ZnSnAs₂(110)/AlInAs₂(112) [zincblende (110)] interface, coincidence cell 2 by r²SCAN+rVV10 with HSE06 band edges (remark: not checked against measurements) → band offset VBM(ZnSnAs₂) − VBM(AlInAs₂) 0.29 eV, band offset CBM(ZnSnAs₂) − CBM(AlInAs₂) -0.47 eV